DFT results

According to PW6B95-D3(BJ)//ωB97X-D3(BJ), the gas-phase reaction HfCpCl3 + Si(OH)(OSiH3)3 → HfCp(OH)Cl2 + SiCl(OSiH3)3 (second reactant: a molecular model of a lone silanol; surface modeled: silica) (remark: not checked against measurements) has a reaction enthalpy at 298 K of 41.5 kJ/mol. According to LAK on r²SCAN geometries, an O atom (bonded to 1 In, 1 Ga and 1 Zn; to 2 In, 1 Ga and 1 Zn without the defect; 2.61 Å from the defect) at an O vacancy (charge 0; the missing O was bonded to 1 In, 1 Ga and 1 Zn; nearest metals In at 1.6 Å, Ga at 1.6 Å, Zn at 2.7 Å, Zn at 3.1 Å and Ga at 3.4 Å) in amorphous form of InGaZnO4 (remark: such values missed their lab check; a learned potential made the glass) has a quadrupole coupling C_Q of ¹⁷O of 3.43 MHz. At the RPBE at r²SCAN's lattice level, the Sn–N complex (Sn_Si–N_Si) in diamond cubic silicon (charge +1, C3v symmetry, local vibrational mode: the only one, 2-fold degenerate) (remark: may depend on the cell's size and k-points) shows a harmonic wavenumber of 521 cm-1. At the r²SCAN ΔSCF level, an In atom (with a share of the trapped electrons; neighbours O at 2.22, 2.27, 2.29, 2.31 and 2.31 Å; nearest metal Zn at 2.68 Å; 4.77 Å from the defect) at interstitial H (charge -1; as a hydroxyl; nearest metals Zn at 2.4 Å, Zn at 2.4 Å, In at 2.7 Å, In at 2.7 Å and Ga at 2.7 Å) in amorphous 5:1:3 indium-gallium-zinc oxide (remark: not checked against measurements; a learned potential made the glass; it may ionize in a larger cell; metals trap two of the electrons, and in HSE06 such forms are almost never as stable as charge +1; without the cell's charged background, about 0.2 eV higher per unit of positive charge) shows a core-level In 3d binding-energy shift (relative to its element's mean in the defect-free film) of -0.43 eV. At the r²SCAN with HSE06 band edges level, Te on Ge's site in GeSi3 in P-4m2 (an ordered alloy, in the growth that favours it most, with chemical potentials relative to the elements of -0.21 eV for Te and 0 eV for Ge) (remark: not checked against measurements) shows a formation energy with Fermi level at valence band top (charge +2) of 1.08 eV, a formation energy with Fermi level at valence band top (charge +1) of 1.71 eV and a formation energy with Fermi level in mid gap of 2.00 eV. According to r²SCAN+rVV10, one Na atom on suspended graphene with a hexa-vacancy comprising one hexagonal ring (in its adsorbed configuration) (remark: this method missed its lab check) has a distance from the sheet's mid-plane of 0.00 Å. At the HSE06 on r²SCAN geometries level, a Zn atom (bonded to 5 O at 2.01 to 2.18 Å) in amorphous 10:1:1 indium-gallium-zinc oxide (sample 2, generated by quenching, no defect introduced) (remark: such values missed their lab check; a learned potential made the glass) shows a quadrupole coupling C_Q of ⁶⁷Zn of 25.8 MHz. At the RPBE on rescaled r²SCAN geometries level, a freestanding 3.04 nm thick membrane with (110) surface orientation, made of cubic NiAl (nickel monoaluminide) in Pm-3m (slab of 15 atomic layers, ordered N adlayer (8.6 atoms/nm²) on the top surface, 300 K, transport along [001]) (remark: not checked against measurements) shows a ballistic conductance per width of 31.3 G₀/nm, a ballistic conductance per cross-sectional area of 0.785 ×10¹⁵ S/m², a ratio to the bulk's ballistic conductance per area of 0.813, a ratio to the bulk's conductivity (at the same constant relaxation time) of 0.641 and a ratio to the clean film's ballistic conductance (along the same crystal direction) of 0.848. At the harmonic transition-state theory on RPBE//rev-vdW-DF2 level, the reaction CO* → C* + O* on Rh(111) precovered with 4.0 CHC per nm² (slab cell with a surface area of 1.01 nm²) (remark: the surface itself rearranges; the layer rearranges into a lower form than its reference; the barrier may be too high, as the path starts above the reactants' lowest state; the layer rearranges into a higher form than its reference, and a lower one may exist) shows a log10 of the backward rate constant in s⁻¹ (300 °C, per site at unit coverages) of -2.6. At the r2SCAN level, Pd3In in Pm-3m (remark: not checked against measurements) shows a Fermi surface area summed over both spins of 30.7 Å⁻², a mean Fermi velocity of 5.99 ×10⁵ m/s and a density of states at the Fermi level of 0.749 states/(eV atom). According to transition-state theory on RPBE with r²SCAN+rVV10's prefactor, a lone Cu adatom on the Si-alloyed W(110) surface, with Si in 25% of top-layer sites (remark: not checked against measurements; the added element's arrangement is assumed) has a rate per path of hopping in the easiest direction (25 °C) of 310000 s⁻¹, a rate per path of hopping in the easiest direction (100 °C) of 7.4e+06 s⁻¹, a rate per path of hopping in the easiest direction (250 °C) of 2.7e+08 s⁻¹ and a rate per path of hopping in the easiest direction (400 °C) of 2e+09 s⁻¹. At the r²SCAN molecular dynamics level, one impact of a neutral 15 eV Ar atom on pristine monoclinic HfO2(-111) (incident along the normal, aimed at a point 0.1 Å from the middle of the widest gap between the top atoms, on a line that passes 0.30 Å from O 2.0 Å below the top and 1.78 Å from Hf 1.5 Å below the top, slab at 0 K, depths below the host's highest atom, negative above it) (remark: one trajectory, not a mean) shows a kinetic energy of the slab (at 1.3 fs) of 0.00 eV, a kinetic energy of the slab (at 8.9 fs) of 0.00 eV, a kinetic energy of the slab (at 16.6 fs) of 0.01 eV, a kinetic energy of the slab (at 24.4 fs) of 0.08 eV, a kinetic energy of the slab (at 33 fs) of 0.57 eV and a kinetic energy of the slab (at 42.1 fs) of 2.38 eV. According to r²SCAN+rVV10 with HSE06 band edges, C on the Ge site in triclinic Ge4SSe3 in P-1 (atomically ordered alloy, substitution at the 2i Wyckoff site, 3 neighbouring Se atoms, average site–Se distance 2.55 Å) has a transition level above valence band (+1/0) of 0.55 eV and a transition level below conduction band (+1/0) of 0.91 eV. At the RPA+rSE@PBEsol//r²SCAN+rVV10 level, HfCl4 adsorbed on hydroxylated bixbyite In2O3(111), with 3.4 bridging OH per nm² (coverage 0.56 per nm², intact) (remark: not checked against measurements; at best metastable, as a reacted form is lower in r2SCAN+rVV10; a bond of the surface opens) shows an adsorption energy (negative if bound) of -2.99 eV. According to HSE06 on r²SCAN geometries, an O atom (bonded to 3 Ga; 3.15 Å from the defect) at an O vacancy holding two H (charge +2; as one H on metal and a hydroxyl; the missing O was bonded to 3 Ga; nearest metals Ga at 1.8 Å, Ga at 1.9 Å, Ga at 2.2 Å, Ga at 3.4 Å and Ga at 3.7 Å) in amorphous ternary oxide containing gallium and zinc in a mole ratio of 5 to 1 (remark: such values missed their lab check; a learned potential made the glass) has a quadrupole coupling C_Q of ¹⁷O of 6.01 MHz. At the CCSD(T)//ωB97X-D3(BJ) level, the gas-phase ion-pair formation e⁻ + SnOI → SnO⁺ + I⁻ + e⁻ (remark: not checked against measurements) shows a thermochemical threshold energy at 0 K of 7.36 eV. At the TASK on r²SCAN geometries level, Hf-doped InGaZnO4 (R3m, 11.1% of Ga sites substituted, 1.4×10²¹ cm⁻³) (crystal with separate Ga and Zn layers, neutral dopants in a periodic supercell, undoped r2SCAN lattice parameters, without SOC) (remark: not checked against measurements) shows a Fermi level above the conduction band edge of 1.222 eV. According to HSE06 ΔSCF on r²SCAN geometries, S on the O site in tetragonal rutile tin dioxide (charge 0, atom: O with 3 Sn at 2.03 to 2.10 Å, 2.8 Å from the defect) (remark: such values missed their lab check) has a core-level O 1s binding-energy shift (relative to the perfect crystal) of -0.24 eV. At the harmonic transition-state theory on r²SCAN+rVV10//rev-vdW-DF2 level, the elementary step *Ti(NH)Br2 → *Ti(HBr)NBr on the N/Ti-terminated (100) surface of TiN (remark: the same calculation in rev-vdW-DF2 missed its lab check on barriers) shows a log10 of the forward rate constant in s⁻¹ (200 °C) of -19.2, a log10 of the forward rate constant in s⁻¹ (300 °C) of -13.5, a log10 of the forward rate constant in s⁻¹ (400 °C) of -9.5 and a log10 of the backward rate constant in s⁻¹ (300 °C) of 11.7. At the DD-r²SCAN level, the vacancy–C complex (Va_As–C_As) in zinc-blende aluminum arsenide (global-minimum configuration found for each charge state) (remark: not checked against measurements) shows a relaxation volume (charge 0) of -39.5 Å³, a slope of the formation energy with tensile biaxial strain in the (001) plane (charge 0, minimum over orientations) of 160 meV/%, a slope of the formation energy with tensile biaxial strain in the (001) plane (charge 0, maximum over orientations) of 223 meV/%, a slope of the formation energy with tensile strain under uniaxial stress along [110] (charge 0, minimum over orientations) of 38 meV/% and a slope of the formation energy with tensile strain under uniaxial stress along [110] (charge 0, maximum over orientations) of 136 meV/%. According to r²SCAN+rVV10, oxygen vacancy (V_O) close to the interface between amorphous Al2O3 and amorphous InGaZn4O7 (1.4 Å into the amorphous InGaZn4O7 from interface 2, total charge 0, reaction: the O vacancy + H2 → 2 H on its cations) (remark: one path at one site in one model; not checked against measurements) has a reverse barrier of 1.21 eV. According to transition-state theory on optB88-vdW//r²SCAN+rVV10, H2 adsorbed on non-crystalline SiO2 with 4.1 OH groups per square nanometre and Ru(CO)3(tmm·H) grafted onto O by reaction of Ru(tmm)(CO)3 with a surface O-H group (at a gas pressure of 10 Pa, in a 1.45 nm² simulation cell) (remark: not checked against measurements; one patch of a glass that a learned potential made; the slab has a lower form) has a log10 of the equilibrium fractional coverage by the intact molecule, ignoring reactions (250 °C) of -7.8. According to r²SCAN+rVV10, antipolar Pbca-Hf0.5Zr0.5O2 with 3.12% of the host cations replaced by magnesium and 1.56% of the oxygen sites left vacant to compensate (ε_xx = ε_yy = +3% referred to the polar phase's (111) plane, this phase's own lowest-energy orientation, one SQS realization, Zr16Hf15MgO63) has an effective coordination number of O of 3.4 and a mean bond length of O of 2.156 Å. At the ωB97M-V//ωB97X-D3(BJ) level, the dissociative attachment process e + ReF6 → F + ReF5⁻ in the gas phase (remark: not checked against measurements) shows a thermochemical threshold energy at 0 K of 0.47 eV. According to optB86b-vdW on r²SCAN geometries, Co migration by the vacancy mechanism in Nb in Im-3m (on Nb's site, paired with a vacancy of Nb) has a magnetic moment of Co (in the lowest state) of 0.0 μB. At the ωB97M-V//ωB97X-D3(BJ) level, gaseous CoS⁺ (quintet, cation of: cobalt monosulfide) (remark: the triplet is spin-contaminated, so the true gap may differ much) shows an electronic energy of the triplet relative to the quintet of 0.36 eV. At the PBEsol level, interstitial H at the coincidence interface of B20 CoSi(001) with O-terminated α-quartz SiO2(0001) (one solute atom per 1.54 nm², with SiO2 strained 2.9% and 1.8% to fit a 8:7 surface-cell match at 0° rotation) (remark: the same calculation in r2SCAN missed its lab check; an idealized interface, with no sites tried inside the SiO2; the partner has distorted; the host has moments that may be an artifact; the interface was relaxed in a higher electronic state; the conductor would break within itself first; the fracture surfaces are metastable; the bare oxygen-rich face may have a lower form) shows a Rice-Wang change in the work of separation per solute atom (negative if embrittling) (solute on the CoSi fracture surface) of -0.04 eV. At the LDA level, anatase TiO2:In,Ta (1 In and 1 Ta at Ti sites, 8-formula-unit cell) (lowest-energy configuration in the search, zero-stress geometry, symmetry P-42m, a ≤ b along the parent anatase axes, single-domain crystal at constant strain, 0 K) (remark: the same calculation in r2SCAN+rVV10 missed its lab check; functionals disagree over twofold along one direction; functionals disagree on whether it's polar; its symmetry isn't settled) shows a lowest principal static permittivity of 20.2, a middle principal static permittivity of 86.1 and a highest principal static permittivity of 86.1. According to HSE06, one N atom replacing one O atom in amorphous In-Ga-Zn oxide (In:Ga:Zn atomic ratio 2:1:3) (average over sites, Fermi energy at the conduction band bottom, with respect to ½N2 and ½O2) (remark: a learned potential made the glass; not checked against measurements, and a related check on crystals missed) has a formation energy (charge +1) of 5.26 eV and a formation energy (charge -1) of 4.07 eV. According to PBE0-D3(BJ)/SMD//B3LYP-D4, the aqueous cleavage of the Si-N bond of Si(NH2)3-N(SiH3)2 (a cluster model of silicon nitride) by acetic acid (explicit solvation by 3 further H2O, 1 mol dm⁻³ etchant, by an associative mechanism) (remark: this method missed its lab check) has a Gibbs energy of the third intermediate relative to the separated reactants (adduct, 25 °C) of -14.9 kJ/mol, a Gibbs energy of the fourth transition state relative to the separated reactants (Si-N breaks, 25 °C) of 59.3 kJ/mol and a Gibbs energy of the product complex relative to the separated reactants (25 °C) of -41.2 kJ/mol. According to PBEsol, Ag segregated to the Σ3(110) twist grain boundary of bcc Mo (Γ = 1/0.84 atoms/nm²) (remark: the same calculation in r2SCAN missed its lab check) has a segregation energy from a substitutional site in bulk Mo (negative if bound) (most stable site) of -0.30 eV. At the a collision-limit estimate on ωB97M-V//PBE0-D3(BJ) level, the gas-phase reaction Ti(OMe)4(NH2Me) → Ti(OMe)4 + MeNH2 (remark: not checked against measurements; at the collision or kT/h limit) shows a log10 of an upper bound on the high-pressure rate constant in s⁻¹ (300 °C) of 13.1.